DFT results

compound	case	theory	remark	result
α-quartz SiO2(10-10) with 7.6 vicinal silanols per nm²	band of the Si-O stretch of OH bonded to Si (the lower in wavenumber of 2 such; 5 modes per cell), 1.3 nm² cell	GGA-PBEsol	not checked against measurements	infrared intensity (per cell, field normal to the surface) 8.7 km/mol
Si(100)-(2×1):H,NH2 (one of each per dimer, NH2 at the same end of every dimer in a row)	band of the bend of SiH bonded to three Si (2 modes per cell) at the reacting site before the step N-H* + SiMe3(NMe2) → N-SiMe3* + HNMe2, lateral cell size 1.2 nm²	GGA-PBEsol	not checked against measurements	infrared intensity (per cell, field normal to the surface) 0.2 km/mol
pristine Mo(110) slab	band of the antisymmetric deformation of CH3 bonded to three Mo (mixed with the umbrella of CH3 bonded to three Mo; the lower in wavenumber of 2 such; one mode per cell) at the reacting site after the step GaMe3 → GaMe2* + Me*, lateral cell size 1.1 nm²	r2SCAN+rVV10	not checked against measurements; the product may have lower forms	infrared intensity (per cell, field normal to the surface) 3.7 km/mol
NH2/NH-terminated β-Si3N4(0001) (6.0 NH2 nm⁻², 6.0 NH nm⁻²)	band of the rock of NH2 bonded to Si (mixed with the motion of the slab's own bonds; 7 modes per cell) at the reacting site before the step N-H* + HfI4 → N-HfI3* + HI, lateral cell size 1.5 nm²	r2SCAN+rVV10	not checked against measurements	infrared intensity (per cell, field normal to the surface) 9.3 km/mol
pristine Ir(111) slab	band of the C-H stretch of CH bonded to two C and Ir (the higher in wavenumber of 2 such; 4 modes per cell) at the reacting site after the step RuCp2 → Ru(C5H5)* + C5H5*, lateral cell size 1.0 nm²	r2SCAN+rVV10	not checked against measurements; the product may have lower forms	infrared intensity (per cell, field normal to the surface) 1.8 km/mol
amorphous InGaZnO4 with 6.9 OH/nm²	band of the bend of OH bonded to Ga and In (the 3rd highest in wavenumber of 3 such; one mode per cell) at the reacting site after the step O-H* + MoO2Cl2 → O-MoO2Cl* + HCl, lateral cell size 1.2 nm²	GGA-PBEsol	not checked against measurements; one small patch, and a learned potential made the glass; the product may have lower forms; rough, from few k-points	infrared intensity (per cell, summed over both in-plane directions) 61 km/mol
zinc-blende ZnS(110) slab bearing two intact H2S, one SH and one H for every three surface Zn atoms	band of the bend of SH bonded to Hf and Zn (the highest in wavenumber of 4 such; one mode per cell) at the reacting site after the step S-H* + HfCl4 → S-HfCl3* + HCl, lateral cell size 1.2 nm²	GGA-PBEsol	not checked against measurements; the product may have lower forms; rough, from few k-points	infrared intensity (per cell, summed over both in-plane directions) 23 km/mol